amorphous Ga-Zn-O with Ga:Zn = 5:1, O atom (bonded to 2 Ga and 1 Zn at 1.83 to 1.96 Å), undefected host, quenched structure no. 2; r2SCAN meta-GGA (remark: such values missed their lab check; a learned potential made the glass); ¹⁷O QCC (C_Q) 5.11 MHz; electric-field-gradient (EFG) asymmetry η 0.59
an isolated pair of neutral Mg and Se atoms, lowest electronic state found, relative to the separate atoms; scalar-relativistic MP2 (remark: not checked against measurements); interatomic potential at 1.1 Å 45.22 eV; interatomic potential at 1.2 Å 30.78 eV; interatomic potential at 1.3 Å 20.84 eV; interatomic potential at 1.4 Å 13.71 eV; interatomic potential at 1.5 Å 8.531 eV; interatomic potential at 1.6 Å 4.805 eV
amorphous Al2O3 with 7.2×10¹⁴ OH/cm², tricarbonyl(cycloheptatriene)molybdenum adsorbed on a full inhibitor layer of acetic acid (bound by AcOH + OH* → C2H3O2* + H2O; 5.4 per nm²), 1.11 nm² surface unit cell; HSE06-D3(BJ)//r²SCAN+rVV10 (remark: not checked against measurements; one patch of a glass that a learned potential made; the reference layer relaxed to a lower form; the slab has a lower form); non-dissociative adsorption energy (negative if bound) -0.72 eV
F⁻ attack on SiCl3-Cl in water with cleavage of the Si–Cl bond, with 3 extra explicit water molecules and 1 M etchant, via an associative route; LC-ωPBE-D3(BJ)/SMD//B3LYP-D4 (remark: this method missed its lab check; the change with temperature is unreliable; rough, as its top isn't a saddle); common logarithm of the transition-state theory (TST) rate per bond per second in 1 molar etchant at 80 °C 4.7
4H-SiC (P63mc), O on C's site next to a vacancy of Si, on the hexagonal site of C and the quasi-cubic site of Si, net spin 2 μB at charge 0 and 1 μB at charge -1; DD-r²SCAN; (0/-1) charge transition level above the VBM 2.13 eV; (0/-1) charge transition level below the CBM 1.37 eV
neutral Cr atom interacting with a neutral W atom in vacuum, spin treatment: unrestricted, state: lowest found; scalar-relativistic r²SCAN; ⟨S²⟩ at 0.7 Å 0.54; ⟨S²⟩ at 0.8 Å 0.00; ⟨S²⟩ at 0.9 Å 0.00; ⟨S²⟩ at 1 Å 0.00; ⟨S²⟩ at 1.1 Å 0.00; ⟨S²⟩ at 1.2 Å 0.11
Nb(CO)2(ads) → Nb(CO)(ads) + CO(ads) on NbSi2(10-12) with Si termination; optB88-vdW//rev-vdW-DF2 (remark: this method puts whole depositions too far uphill; the surface itself rearranges); reaction energy at infinite separation of the adsorbed species -0.11 eV
dissociative electron ionisation of an isolated CF2BrI molecule into CFBrI⁺, atomic fluorine and 2 outgoing electrons; r²SCAN-D4//ωB97X-D3(BJ); 0 K thermochemical limit for the reaction 12.49 eV
gas-phase reaction SiMe(OMe)3 → SiHMe(OMe)2 + HCHO; CCSD(T)//PBE0-D3(BJ) (remark: not checked against measurements); Δ‡H at 298 K (one step) 310.5 kJ/mol
rhodium, substitutional gallium dopant (GaRh); RPBE (remark: the same calculation in PBEsol missed its lab check); relaxation volume 0.5 Å^3; rate of change of formation energy with (111) in-plane biaxial tensile strain -11 meV/%; formation energy change per unit tensile strain under [100] uniaxial stress -3 meV/%
the gas-phase dissociative ionization e⁻ + SnMe3I → SnMe2I + CH3⁺ + 2 e⁻; CCSD(T)//ωB97X-D3(BJ) (remark: not checked against measurements); 0 K thermochemical limit for the reaction 12.73 eV
the aqueous reaction Si(OH)3(OCH2CH3) + HF → CH3CH2OH + SiF(OH)3, undissociated molecules at 1 mol/L in pure water, no explicit solvent; PBE0-D3(BJ)/SMD//B3LYP-D4 (remark: checked against only a few measurements; the continuum hydrates HF too weakly); ΔG of reaction (25 °C) -43.2 kJ/mol
clean (001) facet of m-HfO2, etch step CHF3(g) → CHF2 (on 1 Hf and 1 O) + F (on 2 Hf) (CHF3 breaking its C-F bond), surface unit cell of 1.06 nm²; ωB97M-V//r²SCAN+rVV10 (remark: not checked against measurements; the surface is metastable, as it has a lower form); pre-reaction adsorption energy, negative for a bound state -0.67 eV; reaction energy with the separated reactants as the zero of energy -3.29 eV
tetragonal (P42/nmc) Hf0.5Zr0.5O2 with Sc on 3.12% of the cation sites and Ta on 3.12% of the cation sites, stress-free, one quasi-random Hf15Zr15ScTaO64 cell; DFT-LDA (remark: the same calculation in r2SCAN+rVV10 missed its lab check; functionals disagree widely); mean static dielectric constant at fixed strain 53.9; minimum principal static dielectric constant (clamped, constant strain) 19.3; intermediate principal static κ at fixed strain 68.9; maximum principal static dielectric constant, strain-clamped 73.4
silicon, osmium at an interstitial site (Os_i), charge +1, spin 1/2, about D2d symmetry, nucleus: Si with 4 Si at 2.36 to 2.38 Å and 1 Os at 2.75 Å, 2.75 Å from the atom with the most spin, mean of 2 alike; HSE06 hybrid DFT (remark: sensitive to the k-mesh; rough, as it's sensitive to the k-mesh; the isotropic part lacks core polarization); ²⁹Si HFC Axx (principal value of smallest magnitude) 3.09 MHz; intermediate-magnitude principal value of the ²⁹Si hyperfine tensor 5.88 MHz; silicon-29 hyperfine interaction along the principal axis of strongest coupling 6.95 MHz
amorphous multicomponent oxide with In, Ga and Zn cations in a mole ratio of 1:3:6, O atom (bonded to 1 In and 3 Zn at 2.01 to 2.33 Å), undefected host, quenched structure no. 4; HSE06 on r²SCAN geometries (remark: such values missed their lab check; a learned potential made the glass); ¹⁷O QCC (C_Q) 4.72 MHz
elementary step CF2C(O)O* + * → CFC(O)O* + F* on Cu(111); harmonic transition-state theory on optB88-vdW//rev-vdW-DF2 (remark: the same calculation in rev-vdW-DF2 missed its lab check on barriers); log₁₀ of the forward rate constant kf (s⁻¹) at 200 °C 6.6; log₁₀ of the forward rate constant kf (s⁻¹) at 300 °C 7.8; log₁₀ of the forward rate constant kf (s⁻¹) at 400 °C 8.7; log10 of the site-normalized backward rate constant in s⁻¹ at unit coverages, 300 °C 7.8
polar orthorhombic (Pca21) ZrO2 with Se on 1.56% of the anion sites, σ = 0, Zr32O63Se supercell; r²SCAN+rVV10; mean net Bader charge of Zr 2.68 e; mean net Bader charge of O -1.34 e; mean net Bader charge of Se -1.00 e
abstraction SiBr4(g) + SiH3(g) → SiBr3(g) + SiH3Br(g); ωB97M-V//ωB97X-D3(BJ) (remark: this method missed its lab check on activation energies); ΔH‡ (298 K, doublet path, vs. separated reactants) 35.0 kJ/mol
low-density amorphous InGaZnO4 (4.75 g/cm³), metal with a share of the trapped electrons at an O vacancy holding one H (charge -1; with two electrons trapped on metals); r2SCAN meta-GGA (remark: such values missed their lab check, which had only other elements; a learned potential made the glass; some sites may ionize in a larger cell; some sites aren't minima in HSE06; some sites include a lasting rearrangement of the glass; most sites are probably less stable than at charge +1); unsigned ¹¹⁵In QCC (C_Q), avg. of the 11 sites with In–O CN of 4 228 MHz
neutral Ne atom interacting with a neutral Ta atom in vacuum, collision: head-on, energy: CM frame, electronic state: lowest found; scalar-relativistic CCSD(T) (remark: not checked against measurements); distance of closest approach r0 at E = 1000 eV 0.509 Å; distance of closest approach r0 at E = 3000 eV 0.3488 Å
Ru(CH2CHCHCH2)(CO)2 + HCl → RuH(CH2CHCHCH2)Cl(CO)2 (gas phase, oxidative addition); ωB97M-V//ωB97X-D3(BJ) (remark: this method missed its lab check on activation energies; part of the path wasn't followed, so the barrier may be higher); enthalpy barrier at 298 K with respect to the free reactants on the singlet potential energy surface -23.9 kJ/mol
HF on α-cristobalite SiO2(101) with 4.9 Si-CH3/nm², adsorbed without dissociation, 0.61/nm²; RPA+rSE@PBEsol//r²SCAN+rVV10 (remark: not checked against measurements); electronic adsorption energy ΔE_ads, exothermic negative -0.42 eV
SiH(OH)-Si + OH⁻ reaction in water (Si–Si cleavage, (100)-like edge of the H-capped Si10 cage), with 3 extra explicit water molecules and 1 M etchant, via an associative route; ωB97M-V/SMD//B3LYP-D4 (remark: this method missed its lab check; the change with temperature is unreliable); maximum Gibbs energy rise from the reactants or any minimum to a later transition state at 80 °C 58.8 kJ/mol; common logarithm of the transition-state theory (TST) rate per bond per second in 1 molar etchant at 80 °C 4.2
adsorbate-free Au(111) surface, ordered monolayer of the phosphonic acid C6H7O3P (R-PO(OH)2 → RPO3H* + ½ H2, R = phenyl), areal density 3.43 nm⁻², 1-molecule supercell; rev-vdW-DF2 (remark: this kind of calculation missed its lab check; such changes were mostly too negative; without the herringbone reconstruction); change in work function after coating (Δφ) -0.82 eV
reaction Mo(CH2CHCH2)Cp(CO)2* → Mo(CH2CHCH2)(CO)2* + (Cp)* on Mo(110); rev-vdW-DF2 (remark: it probably has a faster way to split; DFT didn't follow the whole path); d(Mo–C) at the transition state for the bond being cleaved 2.32 Å; magnitude of the imaginary vibrational wavenumber at the saddle point, slab kept rigid 105 cm^-1; Q_ads^TS (Bader, net) -2.93 e; E_ZPE(TS) − E_ZPE(IS) -0.09 eV
amorphous Si3N4 with 4.3 NH2 and 4.3 NH per nm², carrying the product of Mo(CO)6 → Mo(CO)5* + CO, H2 adsorbed, 1.16 nm² cell; transition-state theory on optB88-vdW//r²SCAN+rVV10 (remark: not checked against measurements; one patch of a glass that a learned potential made; the slab has a lower form); Arrhenius Ea for molecular desorption at 250 °C 0.04 eV; log10 of the first-order rate constant for molecular desorption in s⁻¹ at 150 °C 12.3; log10 of the first-order rate constant for molecular desorption in s⁻¹ at 250 °C 12.4; log10 of the first-order rate constant for molecular desorption in s⁻¹ at 350 °C 12.5; log10 of the first-order rate constant for molecular desorption in s⁻¹ at 450 °C 12.5
amorphous multicomponent oxide with In, Ga and Zn cations in a mole ratio of 1:1:4, O atom (bonded to 4 Zn; 3.67 Å from the defect) at interstitial H (charge -1; as a hydroxyl; nearest metals Zn at 2.2 Å, Zn at 2.3 Å, In at 2.5 Å, Zn at 2.7 Å and Zn at 2.9 Å); HSE06 on r²SCAN geometries (remark: such values missed their lab check; a learned potential made the glass; metals trap two of the electrons, and in HSE06 such forms are almost never as stable as charge +1; includes a lasting rearrangement of the glass; the sign means little, as η is near 1); ¹⁷O QCC (C_Q) 2.54 MHz
heavily nitrogen-doped 3C-SiC (F-43m) with 0.926% silicon-site substitution (4.5×10²⁰ cm⁻³), periodically repeated neutral impurity with 3m point symmetry, at the pure host's r2SCAN lattice constants, SOC not included; TASK on r²SCAN geometries (remark: not checked against measurements); calculated average majority-spin in-gap impurity band energy relative to the VBM 1.08 eV; calculated minimum energy E_min of the impurity-derived majority-spin gap states (vs. VBM) 1.02 eV; calculated top of the majority-spin in-gap impurity band relative to the VBM 1.09 eV; fractional occupation of the majority-spin impurity band in the band gap 100 %; degree of localisation on N of the majority-spin impurity band in the gap 34 %; degree of localisation of the majority-spin in-gap impurity band on the atoms neighbouring N 33 %
EtOH adsorbed on GaN(0001), with NH2 on three in four of the top Ga atoms and NH3 on the rest, coverage 0.95 per nm², intact; ωB97M-V//r²SCAN+rVV10 (remark: not checked against measurements; the slab has an unscreened polarization field); electronic adsorption energy ΔE_ads, exothermic negative -0.44 eV
gas-phase reaction PdCp(allyl) + H2 → Pd(allyl)H + CpH; CCSD(T)//PBE0-D3(BJ) (remark: not checked against measurements; the saddle lies below the separated products; oxidative addition wasn't searched); single-step enthalpy of the transition state relative to separated reactants at 298 K 112.9 kJ/mol
gas-phase dissociation Ir(MeCp)(CO) → Ir(CO) + MeCp; ωB97M-V//ωB97X-D3(BJ) (remark: not checked against measurements; a ground state's spin is unsure); 0 K bond dissociation energy 3.16 eV